DFT results

- a-GaZnO (Ga:Zn = 5:1), Ga atom (with a share of the trapped electrons; neighbours O at 1.81, 1.98 and 2.02 Å; nearest metal Ga at 2.32 Å; 2.51 Å from the defect) at an O vacancy holding one H (charge -1; as H on metal; the missing O was bonded to 3 Ga; nearest metals Ga at 1.8 Å, Ga at 1.8 Å, Ga at 2.5 Å, Ga at 3.4 Å and Ga at 3.7 Å): LAK ΔSCF on r2SCAN geometries (remark: not checked against measurements; a learned potential made the glass; metals trap two of the electrons; without the cell's charged background, about 0.2 eV higher per unit of positive charge) Ga 2p BE shift vs. mean Ga BE of the defect-free film -0.68 eV